DFT results

HSE06//r²SCAN+rVV10 run on HCl-dosed m-WO3(001), initially clean, at an uptake of 5.5 HCl nm⁻², removal of one surface atom as WO2Cl2(g), 1.08 nm² cell (remark: not checked against measurements; an upper bound) finished: minimum removal energy over the sites sampled, any ligands coming from the surface = 2.67 eV
r²SCAN+rVV10 run on Al(100) surface carrying 0.8 adsorbed nitrogen atoms per nm², with no termination before adsorption, removal of one surface atom as Al(g), 1.27 nm² cell (remark: not checked against measurements; a rebuilt layer, which a real surface needn't reach; an upper bound) finished: minimum removal energy over the sites sampled, any ligands coming from the surface = 4.70 eV
rev-vdW-DF2//r²SCAN+rVV10 run on initially bare Mo(211), after adsorbing 6.2 Br per nm², removal of one surface atom as MoBr4(g), 0.97 nm² cell (remark: not checked against measurements; an upper bound; r2SCAN+rVV10's magnetism here may be an artefact) finished: minimum removal energy over the sites sampled, any ligands coming from the surface = 9.00 eV
r²SCAN+rVV10 run on Co(0001) surface carrying 1.6 adsorbed chlorine atoms per nm², with no termination before adsorption, removal of one surface atom as Co(g), 0.63 nm² cell (remark: not checked against measurements; an upper bound) finished: minimum removal energy over the sites sampled, any ligands coming from the surface = 6.07 eV
RPBE//r²SCAN+rVV10 run on initially bare cubic TaN(100), after adsorbing 10.4 H per nm², removal of one surface atom as NH3(g), 0.77 nm² cell (remark: not checked against measurements; a rebuilt layer, which a real surface needn't reach; an upper bound; r2SCAN+rVV10's magnetism here may be an artefact; the slab may be too thin; the starting surface has a lower form) finished: minimum removal energy over the sites sampled, any ligands coming from the surface = 1.88 eV
r²SCAN+rVV10 run on initially bare Au(100), after adsorbing 11.9 F per nm², removal of one surface atom as AuF3(g), 1.34 nm² cell (remark: not checked against measurements; a rebuilt layer, which a real surface needn't reach; an upper bound) finished: minimum removal energy over the sites sampled, any ligands coming from the surface = 3.40 eV
HSE06//r²SCAN+rVV10 run on hydroxylated α-Al2O3(1-102), with 4.1 terminal OH and 4.1 bridging OH per nm², after replacing 5.8 OH per nm² by F, removal of one surface atom as AlF3(g), 1.22 nm² cell (remark: not checked against measurements; a rebuilt layer, which a real surface needn't reach; an upper bound; the starting surface has a lower form) finished: minimum removal energy over the sites sampled, any ligands coming from the surface = 4.83 eV
RPBE//r²SCAN+rVV10 run on Ge(111) bearing one H per top Ge atom, following adsorption of 1.6 HCl per nm², removal of one surface atom as GeCl2(g), 1.25 nm² cell (remark: not checked against measurements; a rebuilt layer, which a real surface needn't reach; an upper bound) finished: minimum removal energy over the sites sampled, any ligands coming from the surface = 1.52 eV